First-principles data

1. β-Si3N4, C_N–V_N, charge -1, spin 1/2, on the N site with 3 Si at a mean 1.73 Å and the N site with 3 Si at a mean 1.74 Å, about Cs symmetry, nucleus: N with 3 Si at 1.72 to 1.77 Å, 4.22 Å from the atom with the most spin, mean of 2 alike: r2SCAN on HSE06 geometries (remark: in a test radical the isotropic part was over 25% off the all-electron value) ¹⁴N isotropic hyperfine coupling constant 9.52 MHz, b(¹⁴N) in A∥ = a + 2b 1.23 MHz
2. zincblende BN, B_i center, charge 0, spin 1/2, about C2v symmetry, nucleus: N with 4 B at 1.52 to 1.58 Å, 2.23 Å from the atom with the most spin, mean of 4 alike: DD-PBE0 on HSE06 geometries ¹⁴N isotropic hyperfine coupling constant 8.79 MHz, b(¹⁴N) in A∥ = a + 2b 1.18 MHz, ¹⁴N nuclear quadrupole coupling constant -0.80 MHz, Voronoi atomic spin population ρ 0.019 electrons
3. baddeleyite-type HfO2, N_O center, charge 0, spin 1/2, on the O site with 3 Hf at a mean 2.08 Å, about C1 symmetry, nucleus: N with 3 Hf at 2.10 to 2.18 Å, part of the defect and with the most spin: DFT-HSE06 (remark: this charge is never the stable one) ¹⁴N isotropic hyperfine coupling constant 16.2 MHz, b(¹⁴N) in A∥ = a + 2b 36.2 MHz, ¹⁴N nuclear quadrupole coupling constant 6.65 MHz, EFG asymmetry parameter η 0.05, Voronoi atomic spin population ρ 0.846 electrons, site-projected net spin of s character (PAW sphere) 0.016 electrons
4. Si2N2O (Cmc21, orthorhombic), N_O–V_O, charge 0, spin 1/2, about Cs symmetry, nucleus: N with 3 Si at 1.72 to 1.75 Å, 2.62 Å from the atom with the most spin, mean of 2 alike: DD-PBE0 on HSE06 geometries ¹⁴N isotropic hyperfine coupling constant 9.09 MHz, b(¹⁴N) in A∥ = a + 2b 2.97 MHz, ¹⁴N nuclear quadrupole coupling constant -2.00 MHz, Voronoi atomic spin population ρ 0.051 electrons
5. AlN, Cl_N center, charge -1, spin 1/2, about Cs symmetry, nucleus: N with 4 Al at 1.88 to 1.99 Å, 1.99 Å from the atom with the most spin, mean of 2 alike: r2SCAN on HSE06 geometries (remark: in a test radical the isotropic part was over 25% off the all-electron value) ¹⁴N isotropic hyperfine coupling constant 15.5 MHz, b(¹⁴N) in A∥ = a + 2b 1.15 MHz
6. GaN, Co_Ga center, charge -1, spin 3/2, about C3v symmetry, nucleus: N with 3 Ga at 1.91 Å and 1 Co at 2.03 Å, 2.03 Å from the atom with the most spin, mean of 4 alike: DFT-HSE06 ¹⁴N isotropic hyperfine coupling constant 4.60 MHz, b(¹⁴N) in A∥ = a + 2b 0.83 MHz, ¹⁴N nuclear quadrupole coupling constant -1.15 MHz, EFG asymmetry parameter η 0.06, Voronoi atomic spin population ρ 0.059 electrons, site-projected net spin of s character (PAW sphere) 0.005 electrons
7. 4H-SiC (P63mc), N on C's site next to interstitial N, 4H polytype, charge +1, spin 1/2, on the quasi-cubic site of C, about Cs symmetry, nucleus: N with 1 C at 1.38 Å and 2 Si at 1.67 to 1.72 Å, part of the defect, 1.38 Å from the atom with the most spin: DD-PBE0 on HSE06 geometries ¹⁴N isotropic hyperfine coupling constant -2.46 MHz, b(¹⁴N) in A∥ = a + 2b 4.34 MHz, ¹⁴N nuclear quadrupole coupling constant -3.35 MHz, Voronoi atomic spin population ρ 0.071 electrons
8. β-Ga2O3 (C2/m, monoclinic), N_O–V_O, charge +2, spin 1/2, on the O site with 4 Ga at a mean 2.01 Å and the O site with 3 Ga at a mean 1.87 Å, about C1 symmetry, nucleus: N with 3 Ga at 1.89 to 1.93 Å, part of the defect and with the most spin: DFT-HSE06 ¹⁴N isotropic hyperfine coupling constant 37.3 MHz, b(¹⁴N) in A∥ = a + 2b 41.2 MHz, ¹⁴N nuclear quadrupole coupling constant 4.01 MHz, EFG asymmetry parameter η 0.20, Voronoi atomic spin population ρ 0.879 electrons, site-projected net spin of s character (PAW sphere) 0.024 electrons
9. bixbyite In2O3 (Ia-3), N on O's site, charge 0, spin 1/2, about C1 symmetry, nucleus: N with 4 In at 2.13 to 2.48 Å, part of the defect and with the most spin: r2SCAN on HSE06 geometries (remark: in a test radical the isotropic part was over 25% off the all-electron value) ¹⁴N isotropic hyperfine coupling constant 49.4 MHz, b(¹⁴N) in A∥ = a + 2b 36.1 MHz
10. α-quartz GeO2 (P3121), N on O's site, charge +1, spin 1, about C1 symmetry, nucleus: N with 2 Ge at 1.93 to 1.95 Å, part of the defect and with the most spin: r2SCAN on HSE06 geometries (remark: a lower, rearranged state exists; in a test radical the isotropic part was over 25% off the all-electron value) ¹⁴N isotropic hyperfine coupling constant 57.4 MHz, b(¹⁴N) in A∥ = a + 2b -21.7 MHz
11. α-Al2O3 (R-3c, rhombohedral), N_O–V_Al, charge -1, spin 1/2, about C1 symmetry, nucleus: N with 1 O at 1.42 Å and 2 Al at 2.00 to 2.01 Å, part of the defect and with the most spin: DD-PBE0 on HSE06 geometries ¹⁴N isotropic hyperfine coupling constant 49.1 MHz, b(¹⁴N) in A∥ = a + 2b 44.2 MHz, ¹⁴N nuclear quadrupole coupling constant -7.51 MHz, Voronoi atomic spin population ρ 0.849 electrons
12. rutile SnO2 (P42/mnm), N on O's site, charge +2, spin 1/2, about C1 symmetry, nucleus: N with 1 O at 1.40 Å and 2 Sn at 2.06 to 2.25 Å, part of the defect and with the most spin: DFT-HSE06 (remark: this charge is never the stable one) ¹⁴N isotropic hyperfine coupling constant 43.8 MHz, b(¹⁴N) in A∥ = a + 2b 41.3 MHz, ¹⁴N nuclear quadrupole coupling constant -5.10 MHz, EFG asymmetry parameter η 0.80, Voronoi atomic spin population ρ 0.797 electrons, site-projected net spin of s character (PAW sphere) 0.026 electrons